r2SCAN+rVV10 predicts that BaWO4 (001)/Cu3VSe4 (100) has a shortest nearest-neighbour distance across the interface of 2.03 angstrom.

r2SCAN+rVV10 gives Ar (110)/Bi2Se3O10 (110) a work of separation of 0.122 J m-2, a shortest nearest-neighbour distance across the interface of 3.27 angstrom and a potential step due to the interface dipole of -0.0961 eV.

r2SCAN+rVV10 gives P63/mmc Ta2GaC(0001) on P63mc AlN(0001)A (remark: this method failed a lab check: work of separation) a work of separation of 4.55 J m-2.

dielectric-dependent PBE0 gives a-Ge2Ta2O9/GaN (remark: a learned potential made the glass) a computed forbidden gap width of the dielectric of 6.46 eV.

r2SCAN gives KBeAs (Pnma) a bulk modulus B0 of 27 GPa.

r2SCAN gives a-La0.8Al0.2O1.5/4H-SiC (remark: a learned potential made the glass) a gate insulator density ρ_ins of 5.61 g/cm³ and an electronic dielectric constant of the gate insulator of 3.91.

HSE06 + spin-orbit coupling gives the GeSn (12.5% Sn)/SiSn (12.5% Sn) heterojunction, strained to Ge0.9Sn0.1 (001) a CBO (Si0.875Sn0.125 − Ge0.875Sn0.125) of -0.335 eV, a VBO (Ge0.875Sn0.125 − Si0.875Sn0.125) of 0.444 eV, a computed Eg(Ge0.875Sn0.125) of 0.280 eV and a computed Eg(Si0.875Sn0.125) of 0.389 eV.

DD-r2SCANH with spin-orbit coupling predicts that Bi1 Hf2 O8 Y1 (P2) has a computed Eg of 3.97 eV.

Measurements on Ni on Ga2O3 find a Schottky barrier for electrons of 1.13 eV (film, XPS). r2SCAN+rVV10 with HSE06 band edges predicts that the Ni (111)/rhombohedral Ga2O3 (0001) interface (remark: this method failed a lab check: a barrier's change between two metals on one substrate) has an electron Schottky barrier of 1.62 eV and a hole Schottky barrier of 3.01 eV.

r2SCAN+rVV10 with HSE06 band edges predicts that the TmMg (100)/SrO (100) interface, lattice match 2 (remark: this method failed a lab check: a barrier's change between two metals on one substrate; 4f levels left out) has an electron Schottky barrier of 0.327 eV and a hole Schottky barrier of 4.45 eV.

r2SCAN+rVV10 gives MgCu2 (100)/SnO2 (100) (remark: this method failed a lab check: work of separation) a work of separation of 2.48 J m-2.

HSE06 + spin-orbit coupling gives the InGaAs (43.75% In)/AlAsSb (25% Sb) heterojunction, strained to In0.375Ga0.625As (001) a CBO (AlAs0.75Sb0.25 − In0.4375Ga0.5625As) of 0.636 eV, a VBO (In0.4375Ga0.5625As − AlAs0.75Sb0.25) of 0.232 eV, a computed Eg(In0.4375Ga0.5625As) of 0.723 eV and a computed Eg(AlAs0.75Sb0.25) of 1.59 eV.

r2SCAN+rVV10 with HSE06 band edges gives the CaF2 (110)/NdGaO3 (001) interface, lattice match 2 (remark: 4f levels left out) a VBO (CaF2 − NdGaO3) of -3.30 eV and a CBO (CaF2 − NdGaO3) of 0.521 eV.

r2SCAN+rVV10 with HSE06 band edges gives the PtCoO2 (01-12)/BAs (110) interface (remark: this method failed a lab check: a barrier's change between two metals on one substrate) an electron Schottky barrier of 1.25 eV and a hole Schottky barrier of 0.506 eV.

r2SCAN predicts that Hf2AlN MAX phase (P6_3/mmc) has an enthalpy of formation of -1.17 eV/atom.

r2SCAN+rVV10 gives Pm-3m CsBr(110) on R-3m RbLuSe2(10-14) a work of separation of 0.357 J m-2, a shortest nearest-neighbour distance across the interface of 3.04 angstrom and a potential step due to the interface dipole of -0.538 eV.